Simulation summary

## TaRu₃B (space group Pm3̄m), neutral Ru on the B site (Ru(B)), 40-atom cell
BLYP results
mean density of states in a window of roughly ±0.4 eV centred on EF: 0.501 states/eV per atom

## RhPt₄Al₅(101) surface (space group P4/m), 8.5 Å film
HSE06 results
remark: doubtful: it includes the strain energy of another functional's geometry
surface energy σ: 1.6 J/m^2

## Ti2NbPd9 (space group P4/mmm), neutral Pd vacancy (site 4 of 4), 48-atom cell, from the pure elements
MS-B86bl results
remark: doubtful: it includes the strain energy of another functional's geometry
E_f: 2.3 eV

## ordered Cs₁.₅Rb₀.₅AgBi (space group Pm)
PBEsol results
B0: 14 GPa

## ordered In₀.₂₅Al₀.₇₅P₀.₅As₀.₅ (space group Amm2)
HSE06 results
calculated max. energy gap near EF: 1.616 eV
calculated HOMO-LUMO gap: 1.616 eV

## Rh₂Ni₃(001) surface (space group Immm), 12.8 Å film
SOGGA results
mean density of states in a window of roughly ±0.2 eV centred on EF: 1.843 states/eV per atom
spin polarization ratio near the Fermi energy: -32.64 %
largest local magnetic moment (spin contribution): 0.768 Bohr magnetons

## Hf₂Ti₂SnS₁₀ (space group C2/m)
PET-MAD-S 1.6+D3(BJ) (machine-learned potential) results
lowest optical-branch frequency at the BZ center (negative for an imaginary mode): 47.28 cm⁻¹

## Pt₃Ag₅ (space group R3̄m), neutral H interstitial (Hᵢ), 32-atom cell
r2SCAN results
largest atomic shift in the host crystal: 0.108 Å

## MgZn₂SSe₂ (space group I4̄m2)
HSE06 results
unit cell dimension a: 4.014 Å
c-axis lattice parameter: 17.16 Å

## ordered Sn₀.₅Ge₀.₅SSe (space group Cm), two-dimensional structure, 4 layers
TM results
remark: doubtful
electron affinity (EA): 5.3 eV

## LiH₂AsOF₆ (space group Imma), neutral Li monovacancy (V(Li)), 44-atom cell
r2SCAN results
net magnetic moment of the simulation cell (spin only): 1 Bohr magnetons

## ordered RuGe₀.₅Si₀.₅(001) surface (space group P2₁), 4.8 Å film
r2SCAN results
electron work function: 4.7 eV

## Ag₂HgGeTe₂Se₂ (space group P1)
HSE06 results
calculated band gap: 0.4 eV

## Ru₂CoCu(112̄0) surface (space group P6̄m2), 6.5 Å film
PBEsol results
surface energy σ: 2.9 J/m^2

## Zr₂PdAl₂(100) surface (space group P4/mbm), 16.2 Å film
HSE06 results
remark: doubtful: it includes the strain energy of another functional's geometry
surface energy σ: 2.0 J/m^2

## Na₂TlSbI₆ (space group R3)
HISS results
calculated max. energy gap near EF: 2.588 eV
calculated HOMO-LUMO gap: 2.588 eV